First-principles data

1. 4H-SiC [P63mc], Al on Si's site next to Al on Si's site, on the quasi-cubic site of Si and the quasi-cubic site of Si, net spin 2 μB at charge 0 and 1 μB at charge -1, in a metastable form at charge -1: DFT-HSE06 (remark: the spin is unsure; from an extrapolated curve; such values missed their lab check) relaxation energy in charge state 0, from the equilibrium geometry of charge state -1 0.12 eV, mean number of phonons emitted (Huang–Rhys factor) on relaxing in charge state 0 from the charge -1 geometry 1.4
2. diamond (carbon), substitutional S atom, N↑ − N↓ equivalent to 1 μB at q = +1 and 0 μB at q = 0: HISS (remark: such values missed their lab check) relaxation energy in charge state +1, from the equilibrium geometry of charge state 0 0.61 eV, mean number of phonons emitted (Huang–Rhys factor) on relaxing in charge state +1 from the charge 0 geometry 11, ħΩ (charge +1, +1/0 configuration coordinate) 57 meV, relaxation energy in charge state 0, from the equilibrium geometry of charge state +1 0.65 eV, mean number of phonons emitted (Huang–Rhys factor) on relaxing in charge state 0 from the charge +1 geometry 9.4, ħΩ (charge 0, +1/0 configuration coordinate) 69 meV
3. wurtzite AlN [P63mc], P on N's site, net spin 1 μB at charge +1 and 0 μB at charge 0: DFT-HSE06 (remark: such values missed their lab check) relaxation energy in charge state +1, from the equilibrium geometry of charge state 0 0.68 eV, mean number of phonons emitted (Huang–Rhys factor) on relaxing in charge state +1 from the charge 0 geometry 13, ħΩ (charge +1, +1/0 configuration coordinate) 42 meV, relaxation energy in charge state 0, from the equilibrium geometry of charge state +1 0.83 eV, mean number of phonons emitted (Huang–Rhys factor) on relaxing in charge state 0 from the charge +1 geometry 14, ħΩ (charge 0, +1/0 configuration coordinate) 53 meV
4. alpha-quartz silica [No. 154], Al-C pair (Al_Si–C_Si), N↑ − N↓ equivalent to 2 μB at q = +1 and 1 μB at q = 0: DFT-r2SCAN (remark: from an extrapolated curve; such values missed their lab check) relaxation energy in charge state +1, from the equilibrium geometry of charge state 0 0.54 eV, mean number of phonons emitted (Huang–Rhys factor) on relaxing in charge state +1 from the charge 0 geometry 9.5
5. sapphire (alumina), F-vacancy pair (F_O–V_O), overall spin moment 0 μB when the defect charge is +3, 1 μB when it is +2, metastable arrangement when it is +2: DFT-HSE06 (remark: the pair isn't bound at some charges; such values missed their lab check) relaxation energy in charge state +3, from the equilibrium geometry of charge state +2 1.74 eV, mean number of phonons emitted (Huang–Rhys factor) on relaxing in charge state +3 from the charge +2 geometry 30, ħΩ (charge +3, +3/+2 configuration coordinate) 51 meV, relaxation energy in charge state +2, from the equilibrium geometry of charge state +3 1.69 eV, mean number of phonons emitted (Huang–Rhys factor) on relaxing in charge state +2 from the charge +3 geometry 29, ħΩ (charge +2, +3/+2 configuration coordinate) 50 meV
6. monoclinic hafnium oxide, C-Sn pair (C_O–Sn_Hf), oxygen site having 3 hafnium neighbours, mean distance 2.08 Å, excess of spin-up over spin-down worth 1 μB at charge +1 and 2 μB at charge 0: DD-r²SCAN (remark: one charge is never the lowest (negative U); the spin is unsure; from an extrapolated curve; such values missed their lab check) relaxation energy in charge state 0, from the equilibrium geometry of charge state +1 4.58 eV
7. monoclinic zirconia, Ni-on-Zr substitution, N↑ − N↓ equivalent to 1 μB at q = -1 and 2 μB at q = -2: DD-r²SCAN (remark: such values missed their lab check) relaxation energy in charge state -1, from the equilibrium geometry of charge state -2 1.00 eV, mean number of phonons emitted (Huang–Rhys factor) on relaxing in charge state -1 from the charge -2 geometry 20, ħΩ (charge -1, -1/-2 configuration coordinate) 42 meV, relaxation energy in charge state -2, from the equilibrium geometry of charge state -1 1.24 eV, mean number of phonons emitted (Huang–Rhys factor) on relaxing in charge state -2 from the charge -1 geometry 27, ħΩ (charge -2, -1/-2 configuration coordinate) 41 meV